According to r2SCAN+rVV10, rhombohedral ordered NiBiS1.5Se1.5 (space group R3) has a volume of 22 Å³ per atom.
According to PBEsol, Ta2Nb4CN2 (space group C2) (-1% uniaxial strain along [001]) has a volume of 13 Å³ per atom.